Crystal	Space group	System	Functional	Remark	Result	lab value
tetragonal FeNaI₄	#82	-	HSE	-	cell volume per atom 49.4 Å³/atom	-
orthorhombic PtCo	#51	-	PBEsol+DMFT	not the ground state	largest screened d-shell local moment in the paramagnetic phase 1.388 μ_B; largest instantaneous d-electron local moment 1.846 μ_B; mass enhancement factor 2.971	-
LiHf4InC2	P-6m2	-	GGA-PBEsol	-	elastic stiffness c33 134.3 GPa; elastic stiffness c44 23.32 GPa; Hill-averaged Poisson ratio 0.254; longitudinal acoustic velocity (polycrystalline average) 3.959 km/s; S-wave velocity of the polycrystalline material 2.274 km/s; θ_D from elastic constants 289.6 K	-
tetragonal Re₃Si₄	#139	at 16 GPa	GGA-PBEsol	-	density of states N(E) averaged over approximately E_F ± 0.2 eV 0.366 states/eV per atom	-
trigonal HfSeS	#156	-	rVV10	-	cell volume per atom 24.2 Å³/atom	-
Ba3SiSeS3O	R3m	-	r²SCAN	-	formation energy per atom -2.16 eV atom⁻¹	-
cubic CoIrZrMg	#216	+1.5% biaxial strain in the (110) plane	r²SCAN	-	density of states N(E) averaged over approximately E_F ± 0.2 eV 0.277 states/eV per atom; average v_F 3.265 10⁵ m/s; strain-induced change in total energy 6.619 meV per atom; average of the two in-plane principal stresses (tension taken as positive) 4.329 GPa	-
cubic ordered Sr₀.₇₅Ba₀.₂₅S	#221	-	rev-vdW-DF2	-	formation energy per atom -2.32 eV atom⁻¹	-
SbAl3P4	P3m1	-	SG4	-	cell volume per atom 22.3 Å³/atom	-
tetragonal SnCuLiMgS₄	#82	+2% biaxial strain in the (001) plane	r²SCAN	-	lowest optical-branch frequency at the BZ center (negative for an imaginary mode) 84.41 cm-1	-
tetragonal InZrHf	#129	-1.2% biaxial strain in the (110) plane	GGA-PBEsol	without LO-TO splitting	ω_max(Γ) 198 cm-1	-
AgHg2InSe4	I-42m	-3% biaxial strain in the (001) plane	LDA	-	calculated bandgap 0.00 eV	-
trigonal Mg₅CaSb₄	#164	-	GGA-PBEsol	doubtful: the gap is so narrow that the bands may be inverted	average electron effective mass 0.28 m_e	-
hexagonal NbYN₂	#194	-	HSE	-	lowest optical-branch frequency at the BZ center (negative for an imaginary mode) 119.1 cm-1	-
rhombohedral Rh₃Ca₂Sb	#166	-	r2SCAN-L	-	formation energy per atom -0.65 eV atom⁻¹	-
tetragonal Rh₂LaSiAs	#107	-	AM05	-	calculated bandgap 0.00 eV	-
orthorhombic AgPd₂Sr₂	#71	-	optB88-vdW	-	calculated bandgap 0.00 eV	-
Sr4As	Pm-3m	-	GGA-PBEsol	-	bulk modulus 22 GPa	-
tetragonal Li₂RbF₃	#139	-	r2SCAN+D3(BJ)	-	cell volume per atom 11.9 Å³/atom	-
tetragonal NiLaSc₂	#99	-	PET-OMat-S (machine-learned potential)	-	lowest optical-branch frequency at the BZ center (negative for an imaginary mode) 65.73 cm-1	-
orthorhombic ordered In₀.₂₅Ga₀.₇₅P₀.₂₅Sb₀.₅As₀.₂₅	#25	-	HSE	-	frequency of the highest optical mode at Γ in the computed cell 317.6 cm-1; E_mix (ref. InGa₃PAs₃ and InGa₃PSb₃, both Pmm2) 33.16 meV per atom	-
BaSrLu2Se6	Cm	-	GGA-PBEsol	-	total (electronic + ionic) dielectric constant 15.2	-
triclinic GaSbSSe₃	#1	-	PET-OMAD-S (machine-learned potential)	-	polycrystalline shear modulus in the Voigt-Reuss-Hill approximation 8.89 GPa; Hill Young's modulus E_H 22.00 GPa; Hill-averaged Poisson ratio 0.238; longitudinal acoustic velocity (polycrystalline average) 2.349 km/s; S-wave velocity of the polycrystalline material 1.377 km/s; θ_D from elastic constants 151.1 K	-
tetragonal BiZn₂Ba₂SbF₂	#99	-	GGA-PBEsol	without LO-TO splitting	ω_max(Γ) 230 cm-1	-
orthorhombic Rh₆AlHf₂Sc₃	#71	-2.4% biaxial strain in the (010) plane	r²SCAN	-	density of states N(E) averaged over approximately E_F ± 0.4 eV 0.513 states/eV per atom; strain-induced change in total energy 1.638 meV per atom; average of the two in-plane principal stresses (tension taken as positive) -0.352 GPa	-
trigonal NbHfSi₂C₄	#156	-0.75% biaxial strain in the (0001) plane	optB88-vdW	-	cell volume per atom 12.7 Å³/atom	-
B19 IrW	-	-1.5% biaxial strain in the (010) plane	GGA-PBEsol	-	calculated bandgap 0.00 eV	-
CaPtSiGe2	I4mm	+1.2% biaxial strain in the (110) plane	WC	-	density of states N(E) averaged over approximately E_F ± 0.2 eV 0.327 states/eV per atom	-
hexagonal Y₂MgB₆	#191	-	GGA-PBEsol	-	elastic stiffness c33 331.1 GPa; elastic stiffness c44 132.6 GPa; Hill-averaged Poisson ratio 0.157; longitudinal acoustic velocity (polycrystalline average) 9.000 km/s; S-wave velocity of the polycrystalline material 5.744 km/s; θ_D from elastic constants 841.2 K	-
C49 ZrSi₂	-	-	OFR2	-	calculated bandgap 0.00 eV	band gap = 0 eV (metallic, no gap)
orthorhombic Mg₃SSeTe	#44	-	r2SCAN+SOC	-	calculated bandgap 2.46 eV	-
Zn3CdSeS2Te	Cm	-	HSE	-	cell volume per atom 24.3 Å³/atom	-